Calculated properties

Measurements on Co (hcp, P63/mmc) find a work function of 5 eV.
Task: estimate the DFT (PBEsol) result for a (20-21)-oriented hexagonal Co surface in #194 (miscut from (10-11), no reconstruction, short first interlayer spacing on the terrace, second-lowest-energy step-edge termination (PBEsol), minimum coordination number 6 at Co) (remark: not checked against measurements).
Answer: work function 4.56 eV